Simulation summary

orthorhombic Hf0.5Zr0.5O2(100) on amorphous Al2O3, Zr atom (bonded to 6 O at 2.12 to 2.29 Å; 2.1 Å from the defect's centre; 1.4 Å into the orthorhombic Hf0.5Zr0.5O2 from the interface) at an O vacancy (charge -1; spin moment 1 μB; at the interface) in a stack; HSE06 ΔSCF (remark: atoms' shifts narrowly missed their lab check; one small model of the interface; the alloy is an ordered stand-in; the mean of any spin-split line); change in the same atom's Zr 3d binding energy on introducing the defect -2.51 eV
diffusion of the pair of substitutional Si and a vacancy on Ni sites along the Σ7 (321)[-111] symmetric tilt grain boundary in CsCl-type NiAl; RPBE (remark: not checked against measurements; a path might leave an antisite behind); Em along [-111] 1.78 eV; Em along [1-45] 2.10 eV
interstitial oxygen near the interface between amorphous SiO2 and the underlying amorphous InGaZnO4, 1.8 Å into the amorphous SiO2 from interface 1, bonded to 2 Si at charge +2, bonded to 2 Si at charge -2; HSE06 hybrid DFT (remark: one site in one model; a metastable level; includes a wider rearrangement of the stack; the defect moves or rebonds away from this site; not converged with the cell's size; an unsure charge correction; its depth differs with its charge; this method missed its lab check; includes rebonding); vertical charge transition level above the VBM of amorphous InGaZnO4 (charge +1 → +2) -0.08 eV; relaxation energy after the vertical transition from charge +1 to +2 1.49 eV; ΔQ (+2/+1) 8.8 amu^½ Å
tantalum monocarbide (space group No. 225), unsupported 1.74-nm-thick nanosheet with (110) faces, made, 11 atomic layers, 300 K, current along [001]; RPBE on rescaled r2SCAN geometries (remark: not checked against measurements); ballistic Landauer conductance per unit width at μ − EF = -0.2 eV 17.0 G₀/nm; ballistic Landauer conductance per unit width at μ − EF = -0.1 eV 17.7 G₀/nm; ballistic Landauer conductance per unit width at μ − EF = +0.1 eV 18.0 G₀/nm; ballistic Landauer conductance per unit width at μ − EF = +0.2 eV 19.2 G₀/nm
a-InZnO (In:Zn = 1:1), In atom (with a share of the trapped electrons; neighbours O at 2.08, 2.14, 2.31 and 2.39 Å; nearest metal Zn at 2.51 Å; 3.5 Å from the defect) at interstitial H (charge -1; as a hydroxyl; nearest metals Zn at 2.5 Å, In at 2.6 Å, In at 2.8 Å, Zn at 2.8 Å and In at 3.5 Å); r2SCAN meta-GGA (remark: such values missed their lab check, which had only other elements; a learned potential made the glass; it may ionize in a larger cell; metals trap two of the electrons, and in HSE06 such forms are almost never as stable as charge +1; includes a lasting rearrangement of the glass); quadrupole coupling constant C_Q of ¹¹⁵In -379 MHz; asymmetry parameter η of the electric field gradient tensor 0.24
chlorinated rutile TiO2(110), with 2.6 terminal Cl and 2.6 bridging Cl per nm², O atom (bonded to H and C, and to Ti of the surface; donating an H bond to Cl) of intact adsorbed MeOH, coverage 0.87 per nm²; HSE06 ΔSCF on r2SCAN+rVV10 geometries (remark: not checked against measurements); ΔBE(O 1s) vs. O bonded to H and C in MeOH(g) 0.32 eV
a-GaZnO (Ga:Zn = 1:2), Zn atom (bonded to 4 O at 1.92 to 2.01 Å), defect-free, quenched sample 7; r2SCAN meta-GGA (remark: such values missed their lab check; a learned potential made the glass; the sign means little, as η is near 1); C_Q (e²qQ/h) of ⁶⁷Zn -14.9 MHz; asymmetry parameter η of the electric field gradient tensor 0.99
F-bearing amorphous SiO2, rearranged, one impact of a neutral 35 eV Ar atom, incident along the normal, aimed at a point 0.1 Å from the highest atom, which is F, on a line that passes 0.10 Å from F 0.8 Å above the top and 1.02 Å from Si 0.4 Å below the top, slab at 0 K, depths below the host's highest atom, negative above it; r2SCAN molecular dynamics (remark: the total energy wasn't well conserved; one trajectory, not a mean; a learned potential made the glass); lattice kinetic energy of the slab at time 1 fs 0.00 eV; lattice kinetic energy of the slab at time 6 fs 0.00 eV; lattice kinetic energy of the slab at time 11 fs 0.06 eV; lattice kinetic energy of the slab at time 16.6 fs 3.90 eV; lattice kinetic energy of the slab at time 18 fs 7.07 eV; lattice kinetic energy of the slab at time 30.6 fs 24.07 eV
gallium(III) nitride, nearest-neighbor Zn_Ga–F_i pair, charge -1, spin 1/2, about Cs symmetry, nucleus: Ga with 4 N at 1.94 to 1.95 Å, 4.14 Å from the atom with the most spin, mean of 2 alike; DD-PBE0 on HSE06 geometries; e²qQ/h for ⁶⁹Ga 1.69 MHz; spin-up minus spin-down electron count in the atom's Voronoi cell 0.003 electrons
rhodium monosilicide (space group No. 62), In_i center; RPBE on r2SCAN geometries (remark: not checked against measurements; it pushes an atom of Si off its site); heat of solution of In from bulk indium 3.65 eV
titanium monosilicide (space group No. 62), In_Si center; r2SCAN meta-GGA; Bader charge on In -0.82 e; μ(In) 0 μ_B; relaxation volume ΔV_rel 10.9 Å³; nearest In–Si separation 2.54 Å; nearest In–Ti separation 2.63 Å
o-hafnium dioxide (space group No. 29), nearest-neighbor La_Hf–Ta_Hf pair, charge -3, spin 1/2, about C1 symmetry, nucleus: Ta with 6 O at 2.00 to 2.39 Å and 1 Hf at 2.93 Å, part of the defect and with the most spin; DD-PBE0 on HSE06 geometries (remark: transition-metal guests' couplings missed their lab check; the electron may be partly the host's own; the orbital term is left out, and may be large; the isotropic part lacks core polarization); axial component b of the ¹⁸¹Ta hyperfine tensor (A∥ = A_iso + 2b) 44.9 MHz
RuAl(110) bearing 1.0 Cl per nm² on the terrace, etch step *RuCl2 + *Cl → RuCl3(g) (the Ru is an adatom, and takes Cl from the terrace), 1.00 nm² cell; rev-vdW-DF2//r2SCAN+rVV10 (remark: not checked against measurements; its electronic state is in doubt; r2SCAN+rVV10's magnetism here may be an artefact; the open-shell product is less sure); effective activation energy Ea,eff (largest uphill climb from any state to a later one, desorption included) 5.43 eV
a-GaZnO (Ga:Zn = 5:1), Ga atom (with a share of the trapped electrons; neighbours O at 1.92, 1.93 and 1.99 Å; nearest metal Ga at 2.53 Å; 1.47 Å from the defect) at an O vacancy (charge 0; the missing O was bonded to 3 Ga; nearest metals Ga at 1.5 Å, Ga at 1.6 Å, Ga at 2.3 Å, Ga at 3.4 Å and Ga at 3.4 Å); r2SCAN ΔSCF (remark: not checked against measurements; a learned potential made the glass); core-electron binding energy shift ΔCEBE of Ga 2p from the Ga mean in the defect-free film -0.48 eV
amorphous In-Ga-Zn-O (In:Ga:Zn = 1:1:4), Zn atom (bonded to 4 O; 3.41 Å from the defect) at an O vacancy holding one H (charge -1; as H on metal; the missing O was bonded to 2 Ga and 2 Zn; nearest metals Zn at 1.3 Å, Ga at 1.9 Å, Ga at 2.4 Å, Zn at 2.5 Å and Zn at 2.9 Å); HSE06 on r2SCAN geometries (remark: such values missed their lab check; a learned potential made the glass; metals trap two of the electrons, and in HSE06 such forms are almost never as stable as charge +1); C_Q (e²qQ/h) of ⁶⁷Zn -9.5 MHz
adlayer of HfCp on Hf/N-terminated HfN(100), 1.54 nm² cell; RPBE//rev-vdW-DF2 (remark: not checked against measurements); ΔEf per adsorbate at 0.6 nm^-2 vs. Hf(s), CH4(g), H2(g), mean 6.28 eV; ΔEf per adsorbate at 2.6 nm^-2 vs. Hf(s), CH4(g), H2(g), mean 5.55 eV; ΔEf per adsorbate at 3.9 nm^-2 vs. Hf(s), CH4(g), H2(g), mean 6.05 eV; ΔEf per adsorbate at 4.5 nm^-2 vs. Hf(s), CH4(g), H2(g), mean 6.42 eV; ΔEf per adsorbate at 5.2 nm^-2 vs. Hf(s), CH4(g), H2(g), mean 6.80 eV